Simulation summary

Task: estimate the r2SCAN result for cubic RbSrLaWO₆ [F-43m, cubic] (remark: doubtful).
Answer: hole mass (harmonic mean over directions) 2.102 m_e

Task: estimate the PBEsol result for rock-salt magnesium sulfide (+0.75% biaxial strain in the (111) plane).
Answer: hole mass (harmonic mean over directions) 0.484 m_e, energy relative to the unstrained cell 1.008 meV/atom and mean in-plane stress, positive in tension 1.240 GPa

Task: estimate the GLLB-SC result for PbCdS2 [P3m1].
Answer: hole mass (harmonic mean over directions) 0.852 m_e

Q: What does LDA give for trigonal CuBiSbCl [P3m1, trigonal] (at 0.5 GPa) (remark: doubtful)?
A: The hole mass (harmonic mean over directions) is 0.191 m_e.

Q: What does PBEsol give for monoclinic YScInN₃ [Cm, monoclinic] (+4.5% shear strain between [001] and [010])?
A: The hole mass (harmonic mean over directions) is 0.452 m_e, the energy relative to the unstrained cell is 9.350 meV/atom and the shear stress is 5.212 GPa.

Task: estimate the PBEsol result for SrAl2TiO6 [R32] (at 2.5 GPa).
Answer: hole mass (harmonic mean over directions) 1.339 m_e

Task: estimate the PBE result for monoclinic ordered Al₀.₅In₁.₅O₃ [Cm, monoclinic].
Answer: hole mass (harmonic mean over directions) 1.522 m_e

Q: What does PBE give for Ga3PAs2 [P63mc] (-0.8% biaxial strain in the (10-10) plane)?
A: The hole mass (harmonic mean over directions) is 0.108 m_e, the energy relative to the unstrained cell is 1.391 meV/atom and the mean in-plane stress, positive in tension is -1.209 GPa.

Task: estimate the PBEsol result for orthorhombic ordered Hf₀.₇₅Zr₀.₂₅O₂ [Cmmm, orthorhombic] (remark: doubtful).
Answer: hole mass (harmonic mean over directions) 0.704 m_e

Q: What does PBEsol give for orthorhombic ordered Ti₀.₅Hf₀.₅O₂ [Cmmm, orthorhombic] (-0.8% biaxial strain in the (001) plane)?
A: The hole mass (harmonic mean over directions) is 1.896 m_e, the energy relative to the unstrained cell is 1.896 meV/atom and the mean in-plane stress, positive in tension is -3.106 GPa.

Task: estimate the LDA result for Ta2O5 [Pmm2].
Answer: hole mass (harmonic mean over directions) 1.847 m_e

Q: What does PBE+D3(BJ) give for orthorhombic ordered SnS₁.₅Se₀.₅ [Pmc2₁, orthorhombic] (remark: doubtful)?
A: The hole mass (harmonic mean over directions) is 0.820 m_e.